Simulation summary

With r2SCAN+rVV10, we obtain for a freestanding HfO2 membrane with (011) faces and 8 cation layers, derived from the polar oIII polymorph (Pca2_1) (polar axis c, with 5 H2O taken up on each face per 37 Å² cell) (remark: not checked against measurements; some molecules are loosely bound and turn easily; sensitive to the arrangement of H; the k-mesh can miss a band edge) an ionization energy I at the face with positive polarization charge of 4.12 eV, an ionization energy of the negative polar surface of 6.61 eV, an electron affinity (EA) on the face with positive polarisation charge of 0.85 eV, an E_ea (negatively polarised face) of 3.35 eV and a calculated band-gap energy (counting any surface states) of 3.3 eV. With HSE06 on r2SCAN+rVV10 geometries, we obtain for an M-phase (P21/c) ZrO2 (010) film with 6 layers of metal ions and vacuum on both sides (with 1 × (O replaced by 2 F) on each face per 27 Å² cell) (remark: not checked against measurements; the k-mesh can miss a band edge) an ionization energy averaged over both surfaces of 9.11 eV, a mean of the top- and bottom-surface EAs of 3.64 eV and a calculated band-gap energy (counting any surface states) of 5.5 eV. Calculations on a freestanding Hf0.5Zr0.5O2 membrane with (011) faces and 4 cation layers, derived from the polar oIII polymorph (Pca2_1) (polar axis c, Hf and Zr in alternate planes, 1×2 cell, with 1 × (O²⁻ added on the positive face and O²⁻ taken off on the negative face) per 75 Å² cell, faces named by its polarization as cut) with HSE06 on r2SCAN+rVV10 geometries (remark: not checked against measurements; the film left that phase as it relaxed, and what it became depends on the search; the k-mesh can miss a band edge) yield an ionization energy I at the face with positive polarization charge of 7.31 eV, an ionization energy of the negative polar surface of 6.51 eV, an electron affinity (EA) on the face with positive polarisation charge of 2.42 eV, an E_ea (negatively polarised face) of 1.62 eV and a calculated band-gap energy (counting any surface states) of 4.9 eV.